Computed values

r²SCAN molecular dynamics run on monolayer of MoS2, then modified (added F: 2.9 per nm²), recoil ejection of MoF3S from the surface, kick along the outward normal to the group MoF3S as a whole, which has 1 Mo-S bond to the surface and whose Mo lies 1.57 Å below the highest atom, 1.40 nm² cell at 0 K, one trajectory after a recoil of 2.295 eV finished: restoring force on MoF3S at 37.46 fs = 1.83 eV/Å, restoring force on MoF3S at 83.23 fs = 1.56 eV/Å, restoring force on MoF3S at 158.42 fs = 0.38 eV/Å